Computed values

[rVV10] Se4 Sn1 Ta1 [#12], two-dimensional (2D) nanosheet, 1 monolayer: D(E) averaged from about 0.2 eV below to about 0.2 eV above E_F = 0.473 states/eV per atom
[r2SCAN+rVV10] Nb1 Pd1 (110) [#123], 9.8 Å thick film: D(E) averaged from about 0.2 eV below to about 0.2 eV above E_F = 0.937 states/eV per atom
[LDA] Ru1 Si1 Zn2, (10-10) thin film, roughly 10 angstroms thick, using the ordered phase's crystallographic axes (remark: doubtful): D(E) averaged from about 0.2 eV below to about 0.2 eV above E_F = 0.430 states/eV per atom
[r2SCAN+SOC] Ti2TaGe6 [C222]: D(E) averaged from about 0.2 eV below to about 0.2 eV above E_F = 0.314 states/eV per atom
[r²SCAN] Fe2 Y5 (100) [#15], 7.7 Å thick film: D(E) averaged from about 0.2 eV below to about 0.2 eV above E_F = 1.118 states/eV per atom
[HSE] Ga1 P1 Sb1 Sr2 (010) [#11], 6.6 Å thick film: D(E) averaged from about 0.2 eV below to about 0.2 eV above E_F = 0.368 states/eV per atom
[LDA] Ti4InGeN2 [P-6m2], (11-20) surface, 7.6 Å film: D(E) averaged from about 0.2 eV below to about 0.2 eV above E_F = 0.586 states/eV per atom
[r²SCAN] Co4 Ir1 Ni3 (11-20) [#156], 3.8 Å thick film (remark: doubtful: the cell isn't fully relaxed): D(E) averaged from about 0.2 eV below to about 0.2 eV above E_F = 0.964 states/eV per atom, spin polarisation near the Fermi level = -50.30 %, maximum local spin moment = 2.160 μB